First-principles data

[HSE06 on r2SCAN geometries] amorphous In-Ga-Zn oxide (In:Ga:Zn = 5:1:6), In atom (bonded to 5 O and 1 H; to 6 O without the defect; 2.08 Å from the defect) at an O vacancy holding two H (charge 0; as two H on metals; the missing O was bonded to 3 In; nearest metals In at 2.0 Å, In at 2.4 Å, In at 2.5 Å, In at 2.6 Å and In at 3.1 Å) (remark: such values missed their lab check, which had only other elements; a learned potential made the glass; includes a lasting rearrangement of the glass): QCC C_Q for In-115 = 261 MHz
[DFT (r2SCAN)] amorphous In-Ga-Zn oxide (In:Ga:Zn = 3:1:1), In atom (bonded to 6 O; to 4 O without the defect; 3.91 Å from the defect) at interstitial H (charge -1; as a hydroxyl; nearest metals In at 2.5 Å, In at 2.6 Å, In at 2.7 Å, Zn at 2.8 Å and In at 2.8 Å) (remark: such values missed their lab check, which had only other elements; a learned potential made the glass; metals trap two of the electrons, and in HSE06 such forms are almost never as stable as charge +1; includes a lasting rearrangement of the glass; the sign means little, as η is near 1): QCC C_Q for In-115 = -130 MHz, asymmetry η_Q of the quadrupole coupling tensor = 1
[HSE06 on r2SCAN geometries] amorphous InGaZnO4 of low density (4.75 g/cm³), In atom (bonded to 5 O; 3.85 Å from the defect) at interstitial H (charge -1; as H on metal; nearest metals Ga at 1.5 Å, In at 3.0 Å, Ga at 3.2 Å, Ga at 3.4 Å and Ga at 3.5 Å) (remark: such values missed their lab check, which had only other elements; a learned potential made the glass; usually not the lowest form at this charge): QCC C_Q for In-115 = -257 MHz
[r2SCAN with semicore states] amorphous In-Ga-Zn oxide (In:Ga:Zn = 10:1:1), In atom (bonded to 6 O at 2.03 to 2.64 Å), defect-free, quenched sample 3 (remark: such values missed their lab check, which had only other elements; a learned potential made the glass): QCC C_Q for In-115 = -288 MHz
[HSE06 on r2SCAN geometries] amorphous In-Ga-O with In:Ga = 3:1, In atom (bonded to 5 O at 2.04 to 2.20 Å), quenched structure 4, no defects (remark: such values missed their lab check, which had only other elements; a learned potential made the glass): QCC C_Q for In-115 = -155 MHz
[LAK on r2SCAN geometries] In2O3 (amorphous), In atom (bonded to 5 O; 2.96 Å from the defect) at an O vacancy holding one H (charge +1; as H on metal; the missing O was bonded to 4 In; nearest metals In at 2.0 Å, In at 2.5 Å, In at 2.6 Å, In at 3.0 Å and In at 3.7 Å) (remark: such values missed their lab check, which had only other elements; a learned potential made the glass): QCC C_Q for In-115 = 304 MHz
[r2SCAN with semicore states] amorphous indium gallium zinc oxide with an atomic ratio of In:Ga:Zn = 1:2:1, In atom (bonded to 6 O at 2.09 to 2.28 Å), quenched structure 3, no defects (remark: such values missed their lab check, which had only other elements; a learned potential made the glass): QCC C_Q for In-115 = 147 MHz
[r2SCAN with semicore states] amorphous indium gallium zinc oxide with an atomic ratio of In:Ga:Zn = 2:2:1, In atom (bonded to 6 O at 2.08 to 2.26 Å), quenched structure 5, no defects (remark: such values missed their lab check, which had only other elements; a learned potential made the glass): QCC C_Q for In-115 = 182 MHz
[LAK on r2SCAN geometries] amorphous indium gallium zinc oxide with an atomic ratio of In:Ga:Zn = 5:1:3, In atom (bonded to 6 O; 2.79 Å from the defect) at interstitial H (charge +1; as a hydroxyl; nearest metals Zn at 2.4 Å, In at 2.5 Å, In at 2.8 Å, In at 3.0 Å and In at 3.1 Å) (remark: such values missed their lab check, which had only other elements; a learned potential made the glass): QCC C_Q for In-115 = 189 MHz
[HSE06 on r2SCAN geometries] amorphous indium gallium zinc oxide with an atomic ratio of In:Ga:Zn = 4:2:3, In atom (bonded to 6 O at 2.04 to 2.30 Å), quenched structure 6, no defects (remark: such values missed their lab check, which had only other elements; a learned potential made the glass; the sign means little, as η is near 1): QCC C_Q for In-115 = 251 MHz
[LAK on r2SCAN geometries] amorphous indium gallium zinc oxide with an atomic ratio of In:Ga:Zn = 2:1:2, In atom (bonded to 5 O at 2.12 to 2.17 Å), quenched structure 1, no defects (remark: such values missed their lab check, which had only other elements; a learned potential made the glass): QCC C_Q for In-115 = 177 MHz
[DFT (r2SCAN)] amorphous indium gallium zinc oxide with an atomic ratio of In:Ga:Zn = 2:1:1, In atom (bonded to 5 O; 3.14 Å from the defect) at interstitial H (charge -1; as a hydroxyl; nearest metals Ga at 2.4 Å, Zn at 2.6 Å, Ga at 2.6 Å, Ga at 2.6 Å and In at 2.9 Å) (remark: such values missed their lab check, which had only other elements; a learned potential made the glass; the structure isn't a minimum in HSE06; metals trap two of the electrons, and in HSE06 such forms are almost never as stable as charge +1; includes a lasting rearrangement of the glass): QCC C_Q for In-115 = -154 MHz, asymmetry η_Q of the quadrupole coupling tensor = 0.51
[HSE06 on r2SCAN geometries] amorphous In-Zn-O with In:Zn = 2:1, In atom (bonded to 5 O; 2.93 Å from the defect) at interstitial H (charge -1; as a hydroxyl; nearest metals Zn at 2.3 Å, Zn at 2.5 Å, In at 2.7 Å, In at 2.9 Å and In at 2.9 Å) (remark: such values missed their lab check, which had only other elements; a learned potential made the glass; it may ionize in a larger cell; metals trap two of the electrons, and in HSE06 such forms are almost never as stable as charge +1; includes a lasting rearrangement of the glass): QCC C_Q for In-115 = 203 MHz
[LAK on r2SCAN geometries] amorphous In-Zn-O with In:Zn = 1:1, In atom (bonded to 6 O; 2.91 Å from the defect) at interstitial H (charge +1; as a hydroxyl; nearest metals In at 2.3 Å, Zn at 2.5 Å, In at 2.6 Å, In at 2.6 Å and In at 2.9 Å) (remark: such values missed their lab check, which had only other elements; a learned potential made the glass): QCC C_Q for In-115 = 190 MHz
[LAK on r2SCAN geometries] amorphous indium gallium zinc oxide with an atomic ratio of In:Ga:Zn = 3:1:2, In atom (bonded to 5 O; 3.62 Å from the defect) at interstitial H (charge +1; as a hydroxyl; nearest metals In at 2.5 Å, Zn at 2.5 Å, Zn at 2.5 Å, Ga at 2.7 Å and Ga at 3.0 Å) (remark: such values missed their lab check, which had only other elements; a learned potential made the glass): QCC C_Q for In-115 = -110 MHz
[DFT (r2SCAN)] amorphous indium gallium zinc oxide with an atomic ratio of In:Ga:Zn = 4:1:1, In atom (bonded to 5 O; 3.74 Å from the defect) at an O vacancy (charge 0; the missing O was bonded to 3 In; nearest metals In at 1.5 Å, In at 1.9 Å, In at 2.9 Å, In at 3.5 Å and In at 3.7 Å) (remark: such values missed their lab check, which had only other elements; a learned potential made the glass; the structure isn't a minimum in HSE06): QCC C_Q for In-115 = 155 MHz, asymmetry η_Q of the quadrupole coupling tensor = 0.72
[LAK on r2SCAN geometries] amorphous In-Ga-O with In:Ga = 1:1, In atom (bonded to 5 O; 2.07 Å from the defect) at an O vacancy (charge +2; the missing O was bonded to 2 In and 1 Ga; nearest metals In at 2.1 Å, In at 2.4 Å, Ga at 2.6 Å, Ga at 3.6 Å and In at 3.7 Å) (remark: such values missed their lab check, which had only other elements; a learned potential made the glass; includes a lasting rearrangement of the glass): QCC C_Q for In-115 = -266 MHz